First-principles data

| formula | case | method | remark | lg(k/s⁻¹) at 200 °C | lg(k/s⁻¹) at 300 °C | lg(k/s⁻¹) at 400 °C |
|---|---|---|---|---|---|---|
| outward B diffusion at the Mo/Si-terminated (110) facet of tetragonal MoSi2 | 1.9 B atoms/nm², from the most stable subsurface site within 2.15 Å of the surface to the most stable surface site | r2SCAN+rVV10 + harmonic transition-state theory on rescaled rev-vdW-DF2 geometries and vibrations | not checked against measurements; metastable, as a structure with a displaced host atom lies lower; the highest saddle may be that of a move along the surface; the saddle leads to a state with a displaced host atom | 11.1 | 11.4 | 11.7 |